Calculated properties

Calculations on the aqueous cleavage of the Si-N bond of SiF-NH at a corner of the cage Si4(NH)6, whose other corners bear H (a cluster model of silicon nitride) by H3PO4 (3 further explicit waters, etchant at 1 mol/L, associative path) with PBE0-D3(BJ)/SMD//B3LYP-D4 (remark: this method missed its lab check; the change with temperature is unreliable; ωB97M-V's Si-N barriers are far below those from measured etch rates) yield a log10 k (Eyring, per bond, k in s⁻¹, 80 °C, 1 M etchant) of 8.0 and a log10 k (Eyring, per bond, k in s⁻¹, 160 °C, 1 M etchant) of 7.1.
Calculations on a neutral O atom interacting with a neutral Kr atom in vacuum (energies in the center-of-mass system, collision at zero impact parameter, lowest state found) with scalar-relativistic Hartree-Fock (remark: not checked against measurements) yield a classical turning point at 1000 eV of 0.4205 Å and a classical turning point at 3000 eV of 0.2719 Å.
Calculations on Ni migration by the vacancy mechanism in Ta2C (P-3m1) (on Ta's site, paired with a vacancy of Ta) with PBEsol on r2SCAN geometries (remark: not checked against measurements; activation energies built on it missed their lab check) yield a migration energy in the (001) plane of 3.28 eV, an upper bound on the barrier to 3D long-range migration, Em of 4.65 eV and an energy of the highest solute–vacancy exchange transition state above the lowest-energy solute–vacancy pair of 2.22 eV.
With HSE06, we obtain for nitrogen substituting for oxygen in amorphous indium gallium zinc oxide (In:Ga:Zn = 5:1:6) (O site, original bond lengths 1.82 Å (Ga), 2.15 Å (In), 2.16 Å (In), Fermi energy at the CBM, relative to ½N2 and ½O2) (remark: a learned potential made the glass; not checked against measurements, and a related check on crystals missed; a single hole may be bound too weakly; one site in one model; may include the glass's own relaxation) a formation energy in charge state 0 of 4.44 eV.
Calculations on the initial uptake of HfI4 with no inhibitor on a-WO3 (4.1 OH/nm², model of W native oxide) vs. a-SiO2 (4.1 OH/nm²) (precursor partial pressure 10 Pa) with transition-state theory on r2SCAN+rVV10 (no better than guessing on published processes) (remark: this method missed its lab check on sticking probabilities; first steps on ideal surfaces, not a film's selectivity; one patch of a glass that a learned potential made; the reference surface relaxed to a lower form; the slab has a lower form; this approach missed its lab check on selectivity) yield a decimal log of the ratio of uptake rates on oxidized W and on SiO2 at 150 °C of 0.0, a decimal log of the ratio of uptake rates on oxidized W and on SiO2 at 250 °C of -0.1 and a decimal log of the ratio of uptake rates on oxidized W and on SiO2 at 350 °C of -0.4.
Calculations on the product complex of the gas-phase silylation Ni(CH2CHCH2)Cp + Si2H6 → Ni(SiH3)Cp + SiH3CH2CHCH2 (spin multiplicity 1) with r2SCAN-D4//ωB97X-D3(BJ) (remark: not checked against measurements) yield an enthalpy at 298 K with respect to the infinitely separated reactants of -69.4 kJ/mol.
Calculations on the asymmetric 77° grain boundary (-7 1 5)/(0 1 -2) in C54 TiSi2 (with a the shortest axis and c the longest) with r2SCAN yield a radius of the largest empty sphere, measured to the nearest nucleus of 2.16 Å.
Calculations on atomic Al adsorbed on Al-terminated θ-CuAl2(001) precovered with 10.9 O per nm² (periodic surface cell of 1.46 square nanometres) with rev-vdW-DF2 (remark: the surface itself rearranges; the layer has a lower arrangement that the search missed; may include a further rebuilding of the surface) yield a shortest Al-Cu distance (adsorbate Al, surface Cu) of 2.52 Å and a shortest bond from adsorbate Al to surface Al of 2.53 Å.
Calculations on the reactant complex of the gas-phase abstraction Ru(C6H6)(chd) + Cl → Ru(cyclo[CH2CHCHCHCHCH])(C6H6) + HCl (doublet; chd: 1,3-cyclohexadiene) with ωB97M-V//ωB97X-D3(BJ) (remark: not checked against measurements) yield an enthalpy at 298 K with respect to the infinitely separated reactants of -171.9 kJ/mol.
With rev-vdW-DF2 on r2SCAN+rVV10 geometries, we obtain for the reaction Si-N + CH3OH → Si-OCH3 + H-N of one molecule with one Si-N bond in a-SiN:H with 20 at.% H (Si44N62H26 model) (one typical reaction site, bond length 1.76 Å, first shell of the attacked Si: 4 N, of the leaving N: 1 H and 2 Si at 103° and 121° to the bond) (remark: not checked against measurements; the glass is a bond-switching model; other bonds change too) a reactant complex energy with respect to the isolated molecule and the empty glass of 1.02 eV.
Calculations on an unsupported (0001) nanosheet of 3 cation layers taken from the wurtzite polymorph of ZnO (P6_3mc) (2×2 cell, with 1 × (O²⁻ added on the positive face and O²⁻ taken off on the negative face) per 36 Å² cell) with r2SCAN+rVV10 (remark: not checked against measurements) yield a surface stress fxx (x along the 6.46 Å cell edge, tensile > 0) of 0.12 N/m, a surface stress σs perpendicular to the 6.46 Å cell vector (negative if compressive) of 0.08 N/m and an absolute off-diagonal component of the surface stress tensor, with one axis along the 6.46 Å cell edge of 0.03 N/m.
With transition-state theory on RPBE, we obtain for isolated Ru_ad on Co(0001) (biaxial tension, ε = 1.5%) (remark: not checked against measurements) a hop frequency per pathway in the easiest direction at 25 °C of 1.9e+10 s⁻¹ and a hop frequency per pathway in the easiest direction at 100 °C of 4.9e+10 s⁻¹.